Within r²SCAN, Fe₂DyB₂ in No. 70 (remark: 4f moments left out) is found to have a net moment per magnetic atom from an unconstrained noncollinear calculation of 0.00 μ_B and a magnetisation with non-collinear order allowed of 0.00 T.